Computed values

CsGaPH [P3m1]
functional: PBEsol+D3(BJ)+SOC
hole effective mass (harmonic mean over directions): 0.554 m₀

Pb<sub>2</sub>SnSSe<sub>2</sub> [Imm2]
functional: DFT (r2SCAN)
remark: doubtful: the gap is so narrow that the bands may be inverted
hole effective mass (harmonic mean over directions): 0.088 m₀

Ca<sub>3</sub>Al<sub>2</sub>O<sub>6</sub> [I4/mmm]
functional: r2SCAN+D3(BJ)
hole effective mass (harmonic mean over directions): 1.031 m₀

Y<sub>3</sub>TaSe<sub>7</sub> [Cmcm]
functional: DFT (PBEsol)
remark: doubtful
hole effective mass (harmonic mean over directions): 0.304 m₀

RbK2TaSe4 [I-42m]
functional: N12
hole effective mass (harmonic mean over directions): 1.420 m₀
largest normal-mode wavenumber at the simulation cell's Brillouin-zone center: 270.9 cm⁻¹

CaHfN<sub>2</sub> [I4<sub>1</sub>/amd]
functional: r2SCAN+rVV10
hole effective mass (harmonic mean over directions): 0.577 m₀

YAuSTe [R-3m]
functional: DFT (r2SCAN)
hole effective mass (harmonic mean over directions): 0.653 m₀

TaInF<sub>6</sub> [Fm-3m]
functional: WC
hole effective mass (harmonic mean over directions): 1.027 m₀